Computed values

Formula, Symmetry, Theory, Remark, Formation energy per atom [eV per atom]
intermetallic CaYPt₄Sn₂, "P-6m2, hexagonal", rev-vdW-DF2, doubtful: it includes the strain energy of another functional's geometry, -0.78
WMo₃S₃Te₅, "Pm, monoclinic", rVV10, -, -0.40
Cs₄KNaAs₂ (cesium potassium sodium arsenide), "P-6m2, hexagonal", HSE06 hybrid DFT, -, -0.34
Sr₂AsCl, "R-3m, rhombohedral", r2SCAN meta-GGA, -, -1.97
Cu₄InGaAl₂S₈, "Amm2, orthorhombic", HSE06 hybrid DFT, -, -0.81
K₃Au₃As₂ (potassium gold arsenide), "R-3m, rhombohedral", PBEsol+D3(BJ), doubtful: it includes the strain energy of another functional's geometry, -0.38
intermetallic Ti₂TaAl₉, "C2/m, monoclinic", r²SCAN+SOC, doubtful: it includes the strain energy of another functional's geometry, -0.42
intermetallic PdAl₂, "Fm-3m, cubic", DFT (PBEsol), -, -0.62
Hf₃Si₂ (hafnium silicide), "P4/mbm, tetragonal", r2SCAN meta-GGA, -, -0.84
MoVS₄ (molybdenum vanadium sulfide), "Cm, monoclinic", r2SCAN meta-GGA, doubtful: it includes the strain energy of another functional's geometry, -0.99
Ti₃Se₂S₃Te, "P1, triclinic", HSE06+D3(BJ), doubtful: it includes the strain energy of another functional's geometry, -1.32
SrAuP (strontium gold phosphide), "P-6m2, hexagonal", HSE06 hybrid DFT, doubtful: it includes the strain energy of another functional's geometry, -0.94
In5PAs4, Imm2, HSE06 hybrid DFT, -, -0.36
Ga₅Al₃Sb₈ (gallium aluminum antimonide), "Cm, monoclinic", r2SCAN meta-GGA, -, -0.24
Hf₂Cu₂SnSiAsP, "I2₁2₁2₁, orthorhombic", OFR2, doubtful: it includes the strain energy of another functional's geometry, -0.49
Sc3PdAg2, P4/mmm, r2SCAN meta-GGA, -, -0.50
Ag2CdGeSeTe3, Ama2, DFT-LDA, doubtful: it includes the strain energy of another functional's geometry, -0.09
KInCl₃ (potassium indium chloride), "R-3, rhombohedral", DFT (PBEsol), -, -1.46
RhPdNiAl, F-43m, r2SCAN meta-GGA, doubtful: it includes the strain energy of another functional's geometry, -0.54
Sr₃Sn₂O₇ (strontium tin oxide), "Cmcm, orthorhombic", r²SCAN+rVV10, -, -2.66
Mo₃S₂SeTe₃, "Cm, monoclinic", r²SCAN+rVV10, -, -0.61
Nb₃ReSe₈ (niobium rhenium selenide), "Cm, monoclinic", DFT (PBEsol), doubtful: it includes the strain energy of another functional's geometry, -0.77
intermetallic Fe₄Co₃Ni₉, "P-4m2, tetragonal", optB86b-vdW, doubtful: it includes the strain energy of another functional's geometry, -0.06
intermetallic Pd₃AuSn, "C2/c, monoclinic", OFR2, doubtful: it includes the strain energy of another functional's geometry, -0.35